Computed values

compound & space group & functional & ΔH$_f$ [eV per atom] \\
\hline
TiVGa & P4/nmm & r2SCAN & -0.32 \\
CeMgNi$_4$ & F$\bar{4}$3m, #216 & r2SCAN & -0.33 \\